First-principles data

Within r2SCAN on r2SCAN+rVV10 geometries, a surface Ru atom (bonded to 9 Ru, and to Cl of the adsorbate; 1.2 Å below the adsorbate-free surface's top heavy atom; one of 3 alike) beside reacted GeCl4 (split into Cl2Ge (on O and Ru) and 2 × Cl (on Ru)) on Ru(0001) slab with an ordered (2×2) overlayer of O adatoms in threefold hcp positions (¼ monolayer) (0.99 nm⁻² coverage) (remark: other products may be lower) is found to have a Q_Bader of Ru (ground state) of 0.12 e, a q_Bader(Ru) with the core hole (hole charge included) of -0.17 e and a CLS_max − CLS_min for Ru 3d5/2 over like atoms (initial state) of 0.15 eV.